First-principles data

DFT (r2SCAN) run on tetragonal Zr4RhPd in P4/mmm, tetragonal finished: states at the Fermi level per eV per atom of its element (Zr 4d) = 0.69, states at the Fermi level per eV per atom of its element (Rh 4d) = 0.68, states at the Fermi level per eV per atom of its element (Pd 4d) = 0.27